DFT results

Cd<sub>2</sub>HgSSeTe (C2) by r²SCAN → m<sub>e</sub>* 0.05 m0
Hf<sub>2</sub>RuAu<sub>6</sub> (C2/m) by PET-OMat-S (machine-learned potential) → cell volume per atom 17.9 A^3/atom
TiCrAl<sub>6</sub> (P4/mmm) by PBEsol+DMFT → long-time d-shell moment in the paramagnet (maximum over sites) 1.636 Bohr magnetons, max. d-shell μ<sub>inst</sub> 2.474 Bohr magnetons, effective mass enhancement 3.656
Rh2PdAl3 (P4/mmm) by PET-OMAD-S (machine-learned potential) → second-order elastic constant C<sub>44</sub> 101.3 GPa, VRH Poisson's ratio 0.327